DFT results

When Pt5Ag3 [Amm2] is calculated with r2SCAN meta-GGA, the calculated band gap in the presence of spin-orbit coupling is 0.00 eV.

When NpCo2 [R3m] is calculated with r2SCAN meta-GGA, the calculated band gap in the presence of spin-orbit coupling is 0.00 eV.

When Ba6PS2At3 [C2/m, #12] is calculated with r2SCAN+rVV10, the calculated band gap in the presence of spin-orbit coupling is 0.00 eV.

When CeNpPO [Cmc21] is calculated with r2SCAN+rVV10, the calculated band gap in the presence of spin-orbit coupling is 0.00 eV.

When W3Pt2N [P4132, #213] is calculated with r2SCAN meta-GGA, the calculated band gap in the presence of spin-orbit coupling is 0.00 eV.

We ran r2SCAN+rVV10 on K2PaUSe4 [P2/m, #10] and found that its calculated band gap in the presence of spin-orbit coupling is 0.00 eV.

When TiNiPdAu [I-4m2, #119] is calculated with r2SCAN meta-GGA, the calculated band gap in the presence of spin-orbit coupling is 0.00 eV.

We ran r2SCAN meta-GGA on MgNiIr2 [Cm, #8] and found that its calculated band gap in the presence of spin-orbit coupling is 0.00 eV.